Calculated properties

[DD-r2SCAN] monoclinic hafnium oxide, Ta_Hf, net magnetization 0 μB (q = +1), 1 μB (q = 0): transition level above valence band (+1/0) = 4.96 eV, transition level below conduction band (+1/0) = 1.62 eV
[dielectric-dependent range-separated hybrid r2SCAN] freestanding monolayer 2H-MoS2 under 2% biaxial tension with one S vacancy (remark: a charge is only barely stable; such values missed their lab check): transition level above valence band (+1/0) = 0.05 eV, transition level below conduction band (+1/0) = 2.19 eV, transition level relative to the vacuum level (+1/0) = -6.46 eV
[G0W0 from r2SCAN + r2SCAN relaxation energies] 3C-silicon carbide, Pd_i (remark: a lower state may be missing; less sure for a partly filled d or f shell; not converged with the cell's size; not checked against measurements): transition level above valence band (+2/+1) = 0.48 eV, transition level above valence band (+1/0) = 0.96 eV
[hybrid DFT (HSE06)] B-Ta2O5 (space group C2/c), Bi on Ta's site (remark: spin-orbit coupling matters here, and is left out; the carriers may be the host's own; a charge may not be stable; the host's gap is unsure): transition level above valence band (+2/+1) = 0.36 eV, transition level below conduction band (+2/+1) = 4.40 eV
[DD-r2SCAN] zinc blende Si0.5Ge0.5, V_Ge, ordered compound, not a random alloy, M_tot(q = -1) = 1 μB, M_tot(q = -2) = 2 μB (remark: the same atoms are lower as another defect; the spin is unsure): transition level above valence band (-1/-2) = 0.78 eV, transition level below conduction band (-1/-2) = 0.32 eV
[DFT (r2SCAN)] bixbyite indium oxide (space group Ia-3), H_i-O_i complex, lowest-energy configuration for each charge state (remark: the pair may not be bound; one charge would lose its carrier to a band; not checked against measurements): transition level above valence band (+2/+1) = -0.12 eV, pressure coefficient of the transition level's height above the valence band (+2/+1) = -14 meV/GPa, pressure coefficient of the transition level's depth below the conduction band (+2/+1) = 48 meV/GPa
[DD-r2SCAN] alpha-alumina (space group R-3c), N_O-V_O complex, lowest-energy configuration for each charge state (remark: not checked against measurements): transition level above valence band (+1/0) = 5.09 eV, pressure coefficient of the transition level's height above the valence band (+1/0) = -13 meV/GPa, pressure coefficient of the transition level's depth below the conduction band (+1/0) = 64 meV/GPa
[hybrid DFT (HSE06)] wurtzite GaN (space group P63mc), Sc on Ga's site next to a vacancy of Ga, net spin 2 μB at charge -1 and 1 μB at charge -2: transition level above valence band (-1/-2) = 1.80 eV, transition level below conduction band (-1/-2) = 1.41 eV